Calculated properties

WSnO$_5$ (Pmm2) / r²SCAN / unit-cell parameter a: 3.814 Å / unit-cell edge length b: 13.44 Å / unit cell dimension c: 3.831 Å / calculated density: 6.471 g/cc / ⟨d$_{NN}$⟩: 1.884 Å / shortest O–neighbor distance in the first coordination shell: 1.773 Å